DFT results

rMS-RPBEl gives a neutral Mg vacancy defect (Vac_Mg) in Mg₃BN₃ [P6₃/m] (28-atom cell, from the pure elements) an E_f of 4.6 eV.
DFT-LDA predicts that ordered In₀.₅Ga₀.₅As₀.₅Sb₀.₅ [Pmm2] has a near-Fermi-level density of states (DOS, window half-width ≈ 0.4 eV) of 0.072 states/eV per atom and a highest phonon frequency at q = 0 for the cell used in the calculation of 230.9 cm-1.
DFT (PBEsol) predicts that the (100) surface of CdZn2S3 [Imm2] (7.7 Å film) has an E_vac − E_CBM of 3.9 eV.
HISS predicts that the (100) surface of K2CdSnS4 [C2] (14.2 Å film) has a computed minimum vertical band gap of 3.378 eV.